Calculated properties

We ran DFT (PBEsol) on the orthorhombic LiNiMo2N4(102) surface in Pbcm and found that its E_vac − E_F is 4.1 eV.
We ran DFT (r2SCAN) on orthorhombic Rb2K2ZrPo4 in Pnma and found that its calculated min. direct gap is 2.23 eV.
When monoclinic Ti4In3B2 in C2/m is calculated with DFT (r2SCAN) (remark: the magnetic order is undecided), the net spin moment is 0.0 Bohr magnetons per atom.
When monoclinic Hg2ZnS3 in Cc is calculated with r2SCAN+rVV10, the volume is 23 Å³/atom.
We ran DFT (r2SCAN) on tetragonal AgInGe2As4 in I-4 and found that its bulk modulus K is 63 GPa.
We ran hybrid DFT (HSE06) on rhombohedral BiFeO3 in R3c and found that its HSE06 mean altermagnetic band splitting is 0.058 eV.
We ran r2SCAN+U+rVV10 on FePdSbO5 in P2/m and found that its volume is 11 Å³/atom.
When ScFeAl in Imma (double counting: fixed, bands: r2scan, kelvin: 600) is calculated with r2SCAN+DMFT at 600 K with a fixed double counting, the percentage of magnetic-ion-derived states at the poorer edge of the DMFT gap E_g, reported as 0 if E_g is zero or set by a wide band is 0.00 %.
We ran DFT (r2SCAN) on Hf3CdB4 in P3m1 and found that its bulk modulus K is 169 GPa.
When monoclinic YNi4PSe4 in C2/m is calculated with r2SCAN+rVV10, the volume is 20 Å³/atom.
When hexagonal TiTa2W2B4C3 in P-6m2 is calculated with DFT (PBEsol), the net spin moment is 0.0 Bohr magnetons per atom.
When Cu5V2O9 in P-6m2 is calculated with r2SCAN+U, by a search for non-collinear orders, the net magnetisation with non-collinear spins allowed is 0.00 μB per formula unit.
When monoclinic V5O12 in P2_1/c is calculated with r2SCAN+U, the volume is 15 Å³/atom.
We ran diffusion Monte Carlo on cohesion (with LDA's fixed nodes) on rock-salt BaO in Fm-3m and found that its diffusion Monte Carlo cohesive energy is 5.01 eV per atom. When it is measured, the cohesive energy is 5.09 eV per atom.
When hexagonal CoPdAs in P-62m is calculated with r2SCAN with the coupling to phonons, the electronic specific heat coefficient γ calculated with r2SCAN is 2.39 mJ/(mol K²).
We ran r2SCAN+rVV10 on monoclinic SrGa2BiAs in P2_1/m and found that its bulk modulus K is 49 GPa.
We ran r2SCAN+U on monoclinic Co2GeO5 in C2/c and found that its calculated band gap is 1.9 eV.
We ran DFT (r2SCAN) on CuGe3 in P-3m1 and found that its volume is 20 Å³/atom.
When orthorhombic Rb7Cu6O13 in Cmcm is calculated with r2SCAN+U (remark: the magnetic order is undecided), the largest local moment is 0.94 μ_B, the magnetic polarization J is 0.02 T and the energy gain of the FM state over the most stable alternative spin configuration is 0.0 meV per magnetic atom.
When rhombohedral Cs7(CN)I6 in R3 is calculated with hybrid DFT (HSE06), the calculated min. direct gap is 5.13 eV.
When hexagonal CdGaAsO in P6_3 is calculated with r2SCAN+rVV10, the calculated band gap is 1.1 eV.
When monoclinic N3S3Cl3 in P2_1/m is calculated with HSE06+D3, the calculated band gap is 3.7 eV.
When orthorhombic Bi2TaO5 in Immm is calculated with r2SCAN+rVV10, the calculated density is 8.54 g/cm^3, the formation energy ΔE_cp relative to the most competing phases is 308 meV per atom, the cohesive energy (E_coh) is 5.30 eV per atom and the DOS at E_F is 0.22 per eV per atom.
When SrSn2Se5 in C2/c (no spin) is calculated with DFT (r2SCAN), the enthalpy of formation is -0.9 eV per atom.